the gas-phase reaction Al(dmp)3 → Al(dmp)2 + dmp (dmp: 3-dimethylaminopropyl) was studied in a collision-limit estimate on r²SCAN-D4//PBE0-D3(BJ) (remark: not checked against measurements), where its upper-limit estimate of log10(k_∞ / s⁻¹) at T = 200 °C equals -11.3, its upper-limit estimate of log10(k_∞ / s⁻¹) at T = 300 °C equals -5.5 and its upper-limit estimate of log10(k_∞ / s⁻¹) at T = 400 °C equals -1.4.
Within a collision-limit estimate on ωB97M(2)//PBE0-D3(BJ), the gas-phase reaction AlMe2Cl(NH2Me) → AlMe2Cl + MeNH2 (remark: not checked against measurements) is found to have an upper-limit estimate of log10(k_∞ / s⁻¹) at T = 200 °C of 4.3, an upper-limit estimate of log10(k_∞ / s⁻¹) at T = 300 °C of 6.7 and an upper-limit estimate of log10(k_∞ / s⁻¹) at T = 400 °C of 8.4.
the gas-phase reaction VO(OiPr)3 → VO(OiPr)2 + OiPr was studied in a collision-limit estimate on CCSD(T)//PBE0-D3(BJ) (remark: not checked against measurements), where its upper-limit estimate of log10(k_∞ / s⁻¹) at T = 200 °C equals -20.1, its upper-limit estimate of log10(k_∞ / s⁻¹) at T = 300 °C equals -12.7 and its upper-limit estimate of log10(k_∞ / s⁻¹) at T = 400 °C equals -7.5.
the gas-phase reaction Sn(OMe)4 → Sn(OMe)3 + OMe was studied in a collision-limit estimate on CCSD(T)//PBE0-D3(BJ) (remark: not checked against measurements), where its upper-limit estimate of log10(k_∞ / s⁻¹) at T = 200 °C equals -15.7, its upper-limit estimate of log10(k_∞ / s⁻¹) at T = 300 °C equals -9.6 and its upper-limit estimate of log10(k_∞ / s⁻¹) at T = 400 °C equals -5.3.